Computed values

* CuCoF7 [Imma]: r²SCAN+U rms atomic displacement of copper per Cartesian direction at 0 K 0.039 angstrom, rms atomic displacement of cobalt per Cartesian direction at 0 K 0.042 angstrom, rms atomic displacement of fluorine per Cartesian direction at 0 K 0.067 angstrom
* La2Zn2SbAsO2 [P4mm], at 600 K: DFT-r2SCAN median speed of heat-carrying phonons along the highest-κ direction 1.9 km/s, κ-weighted median phonon lifetime for transport along the most conductive direction 4.0 ps
* D022 Pd3In, at 600 K: DFT-r2SCAN (remark: metallic, and in good metals electrons carry most of the heat; by r2SCAN, their part is 170 W/(m K) at 300 K; the lattice part leaves out scattering by electrons, so may be too high) κ_lat (a axis) 2.7 W m-1 K-1, b-axis lattice thermal conductivity 2.7 W m-1 K-1, c-axis lattice thermal conductivity 3.5 W m-1 K-1
* SrW2O6 [C2/m], at 300 K: r²SCAN+U κ_lat (a axis) 5.2 W m-1 K-1, b-axis lattice thermal conductivity 5.8 W m-1 K-1, c-axis lattice thermal conductivity 3.1 W m-1 K-1
* SrZnAsO [P-3m1]: DFT-HSE06 electronic contribution to the dielectric constant 6.35, index of refraction (n) 2.52, optical birefringence 0.326, reflectivity below the band gap 0.186, electronic polarizability volume 12.0 Å³ per formula unit
* K2U2O7 [P21/c]: r²SCAN+SOC Seebeck coefficient at zero doping and 900 K with 1/τ(E) ∝ DOS(E) -271 μV/K
* Rb2Se3 [Cmc2_1], hole transport: r²SCAN+SOC (remark: The undoped crystal's own electrons and holes change the coefficient by 10 μV/K or more up to 10¹⁹ per cm³ at 900 K, and the second set's often at heavier doping and lower temperature too. Those values, of which some even have their sign reversed, hang on the gap, and on giving electrons and holes the same relaxation time. r2SCAN usually makes a gap too narrow. HSE06 gives these bands a gap of 1.55 eV) maximum power factor per unit relaxation time (PF/τ) at 300 K 8.4 ×10¹⁰ W/(m K² s), maximum power factor per unit relaxation time (PF/τ) at 600 K 11 ×10¹⁰ W/(m K² s), maximum power factor per unit relaxation time (PF/τ) at 900 K 11 ×10¹⁰ W/(m K² s)
* CoCr2Se3S [Cm]: DFT-r2SCAN rms atomic displacement of cobalt per Cartesian direction at 0 K 0.049 angstrom, rms atomic displacement of chromium per Cartesian direction at 0 K 0.042 angstrom, rms atomic displacement of selenium per Cartesian direction at 0 K 0.039 angstrom, rms atomic displacement of sulfur per Cartesian direction at 0 K 0.048 angstrom
* Mg4B6O12S [I-43m]: DFT-r2SCAN largest squared electromechanical coupling factor for thickness-shear vibration 2.6 %, largest effective e_31 of a substrate-clamped film 0.44 C/m2, highest piezoelectric harvester figure of merit 2.8 GPa
* BaYS2F [P4/mmm], hole transport: r²SCAN+SOC S (300 K, doping 1e+18 cm⁻³) 470 μV/K, S (300 K, doping 1e+19 cm⁻³) 276 μV/K, S (300 K, doping 1e+20 cm⁻³) 113 μV/K, S (300 K, doping 1e+21 cm⁻³) 52 μV/K
* ScIr3Si7 [R-3c]: HSE06+SOC Seebeck coefficient at zero doping and 300 K with 1/τ(E) ∝ DOS(E) 71 μV/K, Seebeck coefficient at zero doping and 600 K with 1/τ(E) ∝ DOS(E) 58 μV/K, Seebeck coefficient at zero doping and 900 K with 1/τ(E) ∝ DOS(E) 50 μV/K
* YBiO3 [C2/c]: DFT-r2SCAN average on-site harmonic force constant for yttrium 224 N/m, average on-site harmonic force constant for bismuth 247 N/m, average on-site harmonic force constant for oxygen 153 N/m
* K2Zr(BO3)2 [R-3m], hole transport: HSE06+SOC S (600 K, doping 1e+18 cm⁻³) 688 μV/K, S (600 K, doping 1e+19 cm⁻³) 490 μV/K, S (600 K, doping 1e+20 cm⁻³) 293 μV/K, S (600 K, doping 1e+21 cm⁻³) 105 μV/K
* MgZn2F6 [P4_2/mnm]: DFT-r2SCAN electronic contribution to the dielectric constant 2.25, ionic part of the relative permittivity 4.38, index of refraction (n) 1.50, optical birefringence 0.027, reflectivity below the band gap 0.040, electronic polarizability volume 7.13 Å³ per formula unit
* YV6Ge6 [P6/mmm]: DFT-r2SCAN λ 0.18, share of the total EPC constant due to the three lowest-frequency phonon branches 17 %, critical temperature for superconductivity 0.00 K, superconducting critical temperature T_c (anisotropic calculation) 0.00 K, Sommerfeld constant γ including the electron-phonon factor (1 + λ) 10 mJ/(K² mol of formula units), density of states at the Fermi level for both spins 0.28 per eV per atom
* BiAsTeSe2 [R3m]: r²SCAN+rVV10 and r²SCAN largest squared electromechanical coupling factor for thickness-shear vibration 2.9 %, largest effective e_31 of a substrate-clamped film 0.54 C/m2, highest piezoelectric harvester figure of merit 0.69 GPa
* Ba5Ru2O10 [C222_1], at 300 K: DFT-r2SCAN median free path of the heat carriers 12 nm, thermal-conductivity-weighted median phonon group velocity 2.1 km/s, median τ_ph (heat carriers) 5.3 ps
* MnVO4 [Cmcm]: r²SCAN+U (remark: has imaginary modes) most negative phonon frequency -213 cm⁻¹, upper limit of the phonon spectrum 992 cm⁻¹, zone-center wavenumber ν_LO of the highest longitudinal mode 991 cm⁻¹
* AgSb(SO4)2 [R-3], hole transport: HSE06+SOC S (900 K, doping 1e+18 cm⁻³) 826 μV/K, S (900 K, doping 1e+19 cm⁻³) 628 μV/K, S (900 K, doping 1e+20 cm⁻³) 428 μV/K, S (900 K, doping 1e+21 cm⁻³) 225 μV/K
* SnGe3S4 [Pm]: DFT-r2SCAN refractive index for light polarized at θ = 75° from z and φ = 180° from x 3.252, refractive index for light polarized at θ = 15° from z and φ = 0° from x 3.396, refractive index for light polarized along the b axis 3.429
* defect chalcopyrite zinc gallium telluride: r²SCAN+rVV10 and r²SCAN electron Fröhlich coupling constant 0.341, polaron binding energy E_pol (electron) 8.3 meV, e⁻ polaron eff. mass 0.37 m0, hole Fröhlich parameter α_h 0.381, hole polaron stabilization energy 9.3 meV, hole effective mass including the polaron correction 0.43 m0
* lanthanum orthoborate [Pnma], hole transport: r²SCAN+SOC maximum power factor per unit relaxation time (PF/τ) at 300 K 21 ×10¹⁰ W/(m K² s), maximum power factor per unit relaxation time (PF/τ) at 600 K 32 ×10¹⁰ W/(m K² s), maximum power factor per unit relaxation time (PF/τ) at 900 K 39 ×10¹⁰ W/(m K² s)
* SrBi2Te4 [R-3m]: r²SCAN+rVV10 upper limit of the phonon spectrum 169 cm⁻¹, zone-center wavenumber ν_LO of the highest longitudinal mode 169 cm⁻¹, average phonon frequency 87 cm⁻¹, Debye temperature from the mean phonon frequency 167 K, largest phonon DOS gap 0 cm⁻¹, zero-point energy (ZPE) 16.2 meV atom⁻¹
* Sn5Se4 [P2_1/c]: r²SCAN+rVV10 average on-site harmonic force constant for tin 81 N/m, average on-site harmonic force constant for selenium 83 N/m